Compound  Case  Theory  Remark  E_a relative to separately adsorbed reactants [eV]
conversion of adsorbed CH₃OH and adsorbed oxygen into adsorbed CH₃O and adsorbed OH on Ru(0001)  -  optB88-vdW//rev-vdW-DF2  the same calculation in rev-vdW-DF2 missed its lab check  0.48
reaction Mo(CH2CHCH2)Cp(CO)2* + H* → Mo(CH2CHCH2)(CO)2* + CpH* on Mo(110) precovered with 4.6 H per nm²  slab cell with a surface area of 1.75 nm²  RPBE//rev-vdW-DF2  a bond is so stretched that an adsorbate may be little more than its pieces; an adsorbed state may be short-lived; the barrier may be far too high, as the path may not begin at the reactant's lowest pose; the barrier may be too low, as DFT didn't follow the whole path; DFT didn't follow the whole path  3.05
step in which adsorbed TiNBr₃ and adsorbed H react to give adsorbed TiNBr₂ and adsorbed HBr on N/Ti-terminated TiN(100)  -  optB88-vdW//rev-vdW-DF2  the same calculation in rev-vdW-DF2 missed its lab check; freeing the products takes more than this barrier; only an estimate, as no saddle converged; a reactant or product has no intact minimum  1.46
AlH(CH₃)₂* + TiI₄* -> AlH(CH₃)₂I* + TiI₃* on γ-TiAl(110) with Al termination  -  r2SCAN+rVV10//rev-vdW-DF2  the same calculation in rev-vdW-DF2 missed its lab check; the energy of spin polarization is rev-vdW-DF2's; an adsorbed state has a lower form, perhaps behind a barrier; close to its periodic image, so may depend on the cell's size; only an estimate, as no saddle converged; the slab's lower magnetic state isn't used; the top lies below the separated reactants or products  -1.53
reaction Mo((CH3)3CN)2(N(CH3)2)2* + H* → Mo((CH3)3CN)2(N(CH3)2)* + HN(CH3)2* on Si-terminated Mo3Si(110)  -  r2SCAN+rVV10//rev-vdW-DF2  the same calculation in rev-vdW-DF2 missed its lab check; a lower path, on which other bonds change too, may exist  1.25
the reaction Rh(C2H4)2(acac)* + O* → Rh(C2H4)2* + CH3C(O)2CHC(CH3)O* on Rh(211)  acac: acetylacetonate  r2SCAN+rVV10//rev-vdW-DF2  the same calculation in rev-vdW-DF2 missed its lab check; only an estimate, as no saddle converged; the slab's lower magnetic state isn't used  0.45
the reaction TiCl2* + H* → TiCl* + HCl* on Si/Ti-terminated C54-TiSi2(131) (axes a < b < c)  -  r2SCAN+rVV10//rev-vdW-DF2  the same calculation in rev-vdW-DF2 missed its lab check; freeing the products takes more than this barrier; the saddle is mainly another motion than the bond's breaking; a reactant or product has no intact minimum  3.02
reaction MoI₄* + SiI₃* → MoI₃* + SiI₄* on the Si-terminated Mo₅Si₃(110) surface  -  r2SCAN+rVV10//rev-vdW-DF2  the same calculation in rev-vdW-DF2 missed its lab check; close to its periodic image, so may depend on the cell's size; the saddle is only one stage's, and another may be higher; DFT didn't follow the whole path  2.08